Calculated properties

Within r2SCAN+D3(BJ), Mo3S2Se3Te (Cm) (remark: doubtful) is found to have a mean electron mass of 0.62 m_e.
CuHg2BS4 (I-4) was studied in r2SCAN+SOC, where its mean electron mass equals 0.10 m_e.
Within DFT (r2SCAN), Ag2KPTe4 (I-42m) (remark: doubtful: the gap is so narrow that the bands may be inverted) is found to have a mean electron mass of 0.59 m_e.
Within DFT (PBEsol), Li3SbSe2Te2 (Cmm2) is found to have a mean electron mass of 0.40 m_e.
Within DFT (PBEsol), barium cadmium oxide (BaCdO2) (R-3m) is found to have a mean electron mass of 0.27 m_e.
Within mTASK, Bi3SbSSeTe4 (Cm) is found to have a mean electron mass of 0.22 m_e.
Within AM05, rubidium gold arsenide (Rb2AuAs) (Cmcm) is found to have a mean electron mass of 0.38 m_e.
Within DFT (PBEsol), LiAgK2TeSe (I212121) is found to have a mean electron mass of 0.17 m_e.